DFT results

Ba2RuO6 in P-1 by r2SCAN -> V/N 16 A^3/atom
Al2Mo3N6 in P6_3/mcm by r2SCAN -> V/N 10 A^3/atom